First-principles data

Crystal  System  Theory  Remark  s-projected atomic spin population (PAW sphere) [electrons]  np↑ − np↓ within the atomic PAW sphere [electrons]  d contribution to the atomic spin moment inside the PAW sphere [electrons]
amorphous In2O3  In atom (neighbours O at 2.05, 2.08, 2.12 and 2.33 Å; nearest metal In at 3.26 Å; 2.1 Å from the defect) with the most spin in its sphere at an O vacancy with one H 3.3 Å away (charge 0; as H on metal; the missing O was bonded to 3 In; the metals nearest to the vacant site are In at 1.6 Å, In at 2.1 Å, In at 2.4 Å, In at 3.1 Å and In at 3.8 Å)  HSE06 on r2SCAN geometries  a learned potential made the glass; this form is never the stable one in HSE06  0.062  0.058  0.009